Simulation summary

UB2O6, Si_B in a sheet, 1 in 6 by PBEsol → calculated widest band gap in the vicinity of the Fermi level 2.613 eV, calculated energy of the lowest unoccupied state relative to the highest occupied state 0.000 eV